Computed values

With r2SCAN, we obtain for an Al vacancy near the interface of pseudomorphic Al0.5Ga0.5N on GaN(0001) (4.1 Å into the Al0.5Ga0.5N from interface 1, the Ga face, (0001), of GaN against Al0.5Ga0.5N, at a site bonded to 4 N) (remark: one site in one model; a metastable level in HSE06; a broken-symmetry spin state; the same calculation in HSE06 missed its lab check) a thermodynamic charge transition level ε(+1/0) referenced to the GaN valence band maximum of 0.03 eV.

Calculations on an interstitial O atom near the interface of Al<sub>2</sub>O<sub>3</sub> with GaN(0001) (d = 3.8 Å into a-Al<sub>2</sub>O<sub>3</sub> from interface 1 (GaN Ga face (0001) / Al<sub>2</sub>O<sub>3</sub>), 2×Al + 1×O in the 0 state, 3×Al in the -2 state) with HSE06 (remark: one site in one model; a metastable level; this method missed its lab check) yield a thermodynamic charge transition level ε(0/-1) referenced to the GaN valence band maximum of 1.36 eV, an E<sub>c</sub> − E(0/-1), GaN of 1.85 eV, a Fermi level above the amorphous Al<sub>2</sub>O<sub>3</sub> VBM at which charge states 0 and -1 have equal formation energy of 2.18 eV, a (0/-1) charge transition level below the CBM of amorphous Al<sub>2</sub>O<sub>3</sub> of 3.26 eV, a thermodynamic charge transition level ε(-1/-2) referenced to the GaN valence band maximum of 0.69 eV and an E<sub>c</sub> − E(-1/-2), GaN of 2.52 eV.